Simulation summary

compound, functional, result
"tetragonal Bi2O2Se(112) with a cubic NaCl(100) overlayer, lattice match 2", r2SCAN+rVV10 with HSE06 band edges, hole barrier from NaCl into Bi2O2Se -2.02 eV; electron barrier from Bi2O2Se into NaCl 3.72 eV
monoclinic Al2O3(100) with a TiO2(100) [P42/mnm] overlayer, r2SCAN+rVV10 with HSE06 band edges, hole barrier from TiO2 into Al2O3 0.0335 eV; electron barrier from Al2O3 into TiO2 -3.23 eV
Fm-3m Rb2S(111) on Fm-3m Rb2Te(111), r2SCAN+rVV10 with HSE06 band edges, hole barrier from Rb2S into Rb2Te -0.0317 eV; electron barrier from Rb2Te into Rb2S 0.408 eV
tetragonal SnO2(100) with a cubic CdTe(110) overlayer, r2SCAN+rVV10 with HSE06 band edges, hole barrier from CdTe into SnO2 2.59 eV; electron barrier from SnO2 into CdTe 1.02 eV
trigonal MgI2(0001) with a β-PbF2(111) overlayer, r2SCAN+rVV10 with HSE06 band edges, hole barrier from PbF2 into MgI2 -0.704 eV; electron barrier from MgI2 into PbF2 0.586 eV
zircon-type CaCrO4(110) with a hexagonal K3Sb(0001) overlayer, r2SCAN+rVV10 with HSE06 band edges, hole barrier from K3Sb into CaCrO4 2.99 eV; electron barrier from CaCrO4 into K3Sb 0.300 eV
zircon-type HfSiO4(101) with an orthorhombic YF3(010) overlayer, r2SCAN+rVV10 with HSE06 band edges, hole barrier from YF3 into HfSiO4 -3.31 eV; electron barrier from HfSiO4 into YF3 -0.290 eV
rhombohedral Bi2Te2S(0001) with a zinc-blende ZnTe(111)B overlayer, r2SCAN+rVV10 with HSE06 band edges, hole barrier from ZnTe into Bi2Te2S 0.713 eV; electron barrier from Bi2Te2S into ZnTe 2.51 eV